Task: estimate the r²SCAN+rVV10 with HSE06 band edges result for the bcc Ta(110)/tetragonal Ba<sub>3</sub>In<sub>2</sub>O<sub>6</sub>(001) interface (remark: this method failed a lab check: a barrier's change between two metals on one substrate).
Answer: n-type SBH -0.463 eV and p-type SBH 2.58 eV